Computed values

At the DFT-r2SCAN level, Pd4In3Sb5 [P-43m, #215] shows an energy of formation of -0.34 eV/atom.
According to HSEsol, Tl2GeO3 [P63/mmc] has an energy of formation of -1.19 eV/atom.
At the DFT-r2SCAN level, K2InCr2HfSe8 [C2/m, #12] shows an energy of formation of -1.09 eV/atom.
At the r2SCAN+rVV10 level, Mg2RuH6 [Fm-3m, #225] shows an energy of formation of -0.41 eV/atom.
According to r2SCAN+U, Ca2HfTiO6 [P21/c] has an energy of formation of -3.58 eV/atom.
At the DFT-r2SCAN level, ZnIn14TcO24 [P-1, #2] shows an energy of formation of -1.81 eV/atom.
According to DFT-PBEsol, CeThO4 [P4/mmm, #123] has an energy of formation of -3.72 eV/atom.
At the DFT-r2SCAN level, SrYPt2 [Pmmn, #59] shows an energy of formation of -1.12 eV/atom.
According to r2SCAN+U, MoSi2O7 [Cm, #8] has an energy of formation of -2.59 eV/atom.
According to r2SCAN+rVV10, ordered AcAs0.5P0.5 [P6_3/mmc, #194] has an energy of formation of -1.66 eV/atom.
According to DFT-r2SCAN, Cu11O3 [I-4m2, #119] has an energy of formation of -0.21 eV/atom.
According to DFT-r2SCAN, Si6O11S2 [C2, #5] has an energy of formation of -2.64 eV/atom.
According to DFT-r2SCAN, Sr23SiO24 [Amm2, #38] has an energy of formation of -2.90 eV/atom.
At the DFT-HSE06 level, hexagonal La2O3 [P-3m1] shows an energy of formation of -3.51 eV/atom. As measured, it has a formation enthalpy of -1793.7 kJ/mol (A-type hexagonal).
At the DFT-PBEsol level, Al7Zr18N12 [Pmma] shows an energy of formation of -1.43 eV/atom.
At the DFT-r2SCAN level, Pd7Al13 [P3m1, #156] shows an energy of formation of -0.69 eV/atom.